Computed values

According to PBEsol+D3(BJ), Te substituting for Cl (6-fold site) in Cs2InCl5 in P4/mmm (1 in 20) has a net spin magnetisation per cell of 1 μ_B and a maximum spin magnetic moment on a single atom of 0.743 μ_B.